Compound, Space group, Case, Method, Remark, Result
trimolybdenum silicide, "Pm-3n, cubic", "Re substitutional on Si, chemical-potential range limited by precipitation of the pure elements or by vacancies forming spontaneously, without other compounds as competing phases", optB86b-vdW on r²SCAN geometries, not checked against measurements, "defect formation energy of dissolved Re, Mo-rich chemical potentials, bulk Re reference 0.68 eV; defect formation energy of dissolved Re, Si-rich chemical potentials, bulk Re reference 1.91 eV"
hafnium diboride, "P6/mmm, hexagonal", "Mo substitutional on Hf, chemical-potential range limited by precipitation of the pure elements or by vacancies forming spontaneously, without other compounds as competing phases", PBEsol on r²SCAN geometries, not checked against measurements; may not be converged with the cell's size, "defect formation energy of dissolved Mo, Hf-rich chemical potentials, bulk Mo reference 2.40 eV; defect formation energy of dissolved Mo, B-rich chemical potentials, bulk Mo reference -0.84 eV"